Calculated properties

Within TPSS, perovskite KZnF3 [Pm-3m] (at 15 GPa) is found to have a calculated E_gap of 4.30 eV.
Within HSE06+D3(BJ), ZrSn2S2Se4 [P3m1] (uniaxial strain ∥ [0001]: +2.4%) is found to have a calculated minimum vertical band gap of 1.524 eV, a total energy per atom referenced to zero strain of 1.632 meV/atom and a uniaxial stress (+ tensile, − compressive) of 0.884 GPa.
ZnB2GeO6 [R-3] was studied in MACE-MPA-0 (machine-learned potential) (remark: without LO-TO splitting), where its highest phonon wavenumber at q = 0 (without LO–TO splitting) equals 1190 cm⁻¹.
TlInCl3 [R3] (-0.75% biaxial strain in the (0001) plane) was studied in GGA-PBEsol, where its out-of-plane strain normal to (0001) equals 1.456 %.